DFT results

compound, symmetry, theory, remark, magnetic moment [μB per atom]
Sc3Co2In4, P-6, DFT-PBEsol, the magnetic order is undecided, 0.00
TiV5C6, C2/m, DFT-r2SCAN, -, 0.00
Bi8S3, R-3m, r2SCAN+rVV10, -, 0.00
NaAlSe2, I-42d, r2SCAN+rVV10, -, 0.00
MgAl2GeN4, Pmn2_1, DFT-r2SCAN, -, 0.00
La8NiIr5, I-4, DFT-r2SCAN, -, 0.00
Ba2AuScO4, P4/mmm, DFT-r2SCAN, -, 0.00
Cs4FeO3, P-1, r2SCAN+U, -, 0.00
Ti5Sn2, R-3m, DFT-r2SCAN, -, 0.00
SrLa4ON4, I4, DFT-HSE06, -, 0.00
Sb10Te3, R-3m, r2SCAN+D4, -, 0.00